Calculated properties

HISS gives an O vacancy near the HfO₂/Ga-terminated GaAs(001) interface (0.1 Å into the GaAs from interface 1, the upper cation-terminated (001) face of GaAs against HfO2, total charge +1, reaction: H in the O vacancy → the vacancy + H on a nearby anion) (remark: one path at one site in one model; not checked against measurements) a forward reaction barrier of 1.70 eV, an activation energy for the reverse reaction, Ea,r of 1.28 eV and a ΔE_rxn of 0.42 eV.

rev-vdW-DF2 predicts that CH₂C(CH₂)N* → CH₂CN* + CH₂* on the Ni/Si-terminated NiSi(111) surface with 2.6 preadsorbed Ni atoms/nm² (1.16 nm² cell) (remark: this method missed its lab check on clean surfaces' barriers; the barrier may be too low, as DFT didn't follow the whole path) has a forward barrier Ea,fwd, referenced to the adsorbed reactant of 1.55 eV, a transition-state energy relative to the separately adsorbed products of 1.31 eV and an ETS(covered) − ETS(clean), both relative to the gas phase of 0.39 eV.

r2SCAN+rVV10 gives the etch step (*O)SiF3 + H2O(g) → *OH + SiF3(OH)(g) (H2O breaking the last Si-O back bond; once the site has reacted with 2 HF) on amorphous SiO2 with 1.4 free OH per nm² (at the Si that starts bonded to F at 1.56, F at 1.57, F at 1.58 and O at 1.59 Å, whose 1.59 Å bond breaks, 1.45 nm² cell) (remark: one patch of a glass that a learned potential made; one site of one small amorphous model; the surface is metastable, as it has a lower form) a new O-H bond length in the product of 0.96 Å.

HISS gives a regular Al-O bond near the interface of amorphous Al2O3 on SnO(001) (0.4 Å into the amorphous Al2O3 from interface 1, total charge 0, reaction: Al-O + H2 → Al-H + H-O) (remark: one path at one site in one model; an end point may not be fully relaxed; may include a change elsewhere in the stack; the products have a lower arrangement; not checked against measurements) an activation energy for the reverse reaction, Ea,r of 0.37 eV and a ΔE_rxn of 0.01 eV.

RPBE//rev-vdW-DF2 gives the splitting of surface-bound N₂H₄ into 2 surface-bound NH₂ fragments on molybdenum(321) with a pre-existing bromine coverage of 6.3 atoms per nm² (1.11 nm² cell) (remark: not checked against measurements) a reaction energy for separately adsorbed reactants and products of -2.76 eV.

RPBE on r2SCAN+rVV10 geometries gives single Y atom on free-standing ML 1T-PtSe₂ with a top-bottom Se vacancy pair at the shortest possible separation (remark: not checked against measurements; a trap on the path costs more to leave; leaving the opening costs more) a through-sheet diffusion barrier from where the atom lands of 0.68 eV.

r2SCAN molecular dynamics predicts that a PKA on the O sublattice of InGaZnO₄ (layered, Ga/Zn-ordered structure, axes b < a < c, bonded to 1 Ga and 3 In, 182-atom cell at 0 K, kicked along [-0.93 1 -0.13], 51° from pointing at a bonded neighbour, on a line that passes 0.7 Å from the O atom 3.3 Å ahead, one trajectory after a recoil of 20.6 eV) (remark: may be off, as a trajectory didn't conserve energy well) has an In–In distance of closest approach in the simulation cell of 3.07 Å, a shortest In-O interatomic distance in the supercell during the trajectory of 1.62 Å, a shortest In-Zn interatomic distance in the supercell during the trajectory of 2.86 Å, an O–O distance of closest approach in the simulation cell of 1.40 Å, a shortest O-Zn interatomic distance in the supercell during the trajectory of 1.42 Å and a Zn–Zn distance of closest approach in the simulation cell of 2.28 Å.

HSE06 hybrid DFT predicts that the Mn_Ga–F_N center in hexagonal GaN (net spin 4 μB at charge 0 and 5 μB at charge -1) (remark: one charge is never the lowest (negative U); may be a broken-symmetry spin state; it has rearranged away from the named sites; from an extrapolated curve; such barriers missed their lab check, and real ones can be far lower) has a Marcus barrier for electron capture in charge state 0 of 0.15 eV and a hole capture barrier from Marcus theory (initial charge state -1) of 0.72 eV.

LAK on r2SCAN geometries predicts that Se-substituted SiGe (F-43m, Si-site dopant fraction 6.25%, dopant concentration 1.5×10²¹ cm⁻³) (ordered alloy, periodic array of neutral dopants, at the undoped r2SCAN lattice, site symmetry -43m, no spin-orbit coupling) (remark: not checked against measurements; its carriers are neither clearly free nor bound) has a valence-band shift ΔEv relative to the undoped crystal, aligned at the host cores of -0.184 eV, a Bloch spectral weight of the VB edge of 94 % and a Se character at the top of the valence band of 3.8 %.

HSE06+D3(BJ)//r2SCAN+rVV10 predicts that a single W adatom on Ge(100)-(2×1):H (1 H per Ge dimer atom) (including any reaction with the surface) (remark: the same calculation in r2SCAN+rVV10 missed its lab check; an atom lies within the surface; it reacts with the surface, and a lower structure may well be missing) has an E_bind vs. free atom (> 0 if bound) of 5.25 eV.

ωB97M(2) with measured sublimation enthalpies gives the reaction W(C6H6)2(g) + 6 H2O2(g) → W(s) + C6H6(g) + 6 CO2(g) + 9 H2(g) (remark: the same calculation in ωB97M-V missed its lab check) a reaction enthalpy ΔH at T = 298 K of -18.69 eV.

LC-ωPBE-D3(BJ)/SMD//B3LYP-D4 with no outer waters predicts that the reaction [Mn(H₂O)₆]³⁺ + C₂H₆O₇P₂²⁻ ⇌ [Mn(C₂H₆O₇P₂)(H₂O)₄]⁺ + 2 H₂O in aqueous solution (ligand, in any protonation state: 1-hydroxyethane-1,1-diphosphonate) (remark: the same calculation in ωB97M-V/SMD missed its lab check; the method's mean absolute error on like measurements is 10.4 log units) has a decadic logarithm of the complexation constant at 25 °C of 31.2.

ωB97X-D3(BJ) gives gaseous MnCp(CO)2(PF3) (name: dicarbonyl(cyclopentadienyl)(trifluorophosphine)manganese) a Mn Hirshfeld charge of -0.05 e, a Hirshfeld partial charge on the cyclopentadienyl (Cp) ligand of 0.12 e, a sum of the C and O Hirshfeld charges in each carbonyl ligand of -0.05 e and a PF3 Hirshfeld charge of 0.02 e.

r2SCAN+rVV10 predicts that a Pca2_1 Hf₀.₅Zr₀.₅O₂ (011) slab in vacuum (8 cation layers) (polar axis c, Hf and Zr in alternate planes, at -1.5% biaxial strain, bare) (remark: not checked against measurements; it may have no barrier to the lower form; only metastable) has a bulk-normalized polar displacement at the slab center (component along the bulk polarization) of 48 %, an in-plane cation–anion polar displacement magnitude δ∥ at the film center of 0.155 Å and a polar shift of the cation sublattice against the anion sublattice at the slab center, toward the positive face of 0.057 Å.

ωB97M-V//ωB97X-D3(BJ) predicts that the gas-phase dissociative ionization e⁻ + Ti(NMe2)(OH) → Ti(OH) + NMe2⁺ (rearranged) + 2 e⁻ (remark: not checked against measurements; a ground state's spin is unsure) has a minimum energy thermochemically required for the reaction at 0 K of 9.29 eV.

transition-state theory on r2SCAN+rVV10 predicts that the reaction Si-H + HBr → Si-Br + H2 of one molecule with one Si-H bond in hydrogenated silicon-rich silicon nitride (SRN, a-SiN:H, H atomic fraction 13%) represented by Si₅₂N₅₆H₁₆ (at one 1.5 Å bond picked for a low transition state and for a low product, with the attacked Si bonded to 1 H, 2 N and 1 Si, and the leaving H to 1 Si) (remark: not checked against measurements; the glass is a bond-switching model; no tunnelling or back reaction) has a log10 of the frequency factor in s⁻¹ at 900 °C, zero-point term included of 13.5.

LAK on r2SCAN geometries predicts that a Zn atom (bonded to 4 O; 3.79 Å from the defect) at an O vacancy (charge +2; the missing O was bonded to 3 Ga; nearest metals Ga at 1.7 Å, Ga at 2.4 Å, Ga at 2.7 Å, Ga at 2.9 Å and Ga at 3.2 Å) in a-Ga-Zn-O (cation ratio Ga:Zn = 5:1) (remark: such values missed their lab check; a learned potential made the glass) has a ⁶⁷Zn NQCC (C_Q) of 18.1 MHz.

HSE06 hybrid DFT gives Ptᵢ in As₂Se₃ [C2/m, No. 12] (remark: a lower state may be missing; spin-orbit coupling matters here, and is left out; less sure for a partly filled d or f shell; this method missed its lab check) a charge-state transition level (+2/0) referenced to the VBM of 0.46 eV, a charge-state transition level (+2/0) under the CBM of 0.56 eV, a charge-state transition level (0/-2) referenced to the VBM of 0.66 eV and a charge-state transition level (0/-2) under the CBM of 0.36 eV.

r2SCAN meta-GGA predicts that a V_O–H complex near the interface of Al₂O₃ with As-terminated In₀.₅Ga₀.₅As(001) (2.8 Å into the amorphous Al2O3 from interface 1, the upper As-terminated (001) face of In0.5Ga0.5As against Al2O3) (remark: one site in one model; one charge is only metastable; the glass itself may hold the carrier; the same calculation in HSE06 missed its lab check) has a Fermi level position above the In₀.₅Ga₀.₅As VBM where the stable charge state changes between +1 and 0 of 0.97 eV.

r2SCAN+rVV10 gives a substrate-free MoS₂ monolayer with sulfur vacancies on 1/16 of its top-face S sites and adsorbed WCl₅ (coverage 0.72 per nm², intact) (remark: not checked against measurements; at best metastable, as a reacted form is lower in r2SCAN+rVV10) a binding energy to the surface (negative if bound) of -0.58 eV.

G0W0@ωB97X-D3(BJ)//ωB97X-D3(BJ) predicts that gaseous Te(CF3) (name: (trifluoromethyl)tellurium) (remark: not checked against measurements) has a binding energy of occupied level 7, counted from the highest, with levels of like energy grouped of 17.0 eV, a binding energy of occupied level 8, counted from the highest, with levels of like energy grouped of 17.8 eV, a binding energy of occupied level 9, counted from the highest, with levels of like energy grouped of 18.3 eV, a binding energy of occupied level 10, counted from the highest, with levels of like energy grouped of 20.3 eV, a binding energy of occupied level 11, counted from the highest, with levels of like energy grouped of 21.0 eV and a binding energy of occupied level 12, counted from the highest, with levels of like energy grouped of 21.4 eV.

rev-vdW-DF2 predicts that the reaction Sc(N(CH3)2)3* → Sc(N(CH3)2)2* + N(CH3)2* on Al/Sc-terminated Al3Sc(111) precovered with 10.3 H per nm² (2.03 nm² cell) has a d(Sc–N) at the transition state for the bond being cleaved of 3.26 Å, a ν‡ (magnitude of the imaginary frequency, fixed slab) of 40 cm⁻¹, a net Bader charge of the adsorbate at the transition state of -0.33 e and a ZPE(TS) − ZPE(reactant state) of 0.00 eV.

B3LYP-D4/C-PCM with no outer waters predicts that [Ta(C₂O₄)₃(H₂O)₂]- in aqueous media (dodecahedral, singlet, ligand bound by 6 carboxyl O; ligand, in any protonation state: oxalate) has a length of the shortest bond between Ta and a carboxyl O of the ligand of 2.044 Å, a longest Ta–O coordination bond length to a carboxyl donor atom of 2.123 Å, a r_min(Ta–O_water) of 2.214 Å and a longest Ta–O(aqua) distance of 2.232 Å.

CCSD(T)//ωB97X-D3(BJ) predicts that the gas-phase dissociative ionization e⁻ + SnHEt3 → SnHEt2⁺ + C2H5 + 2 e⁻ (remark: not checked against measurements) has a minimum energy thermochemically required for the reaction at 0 K of 9.35 eV.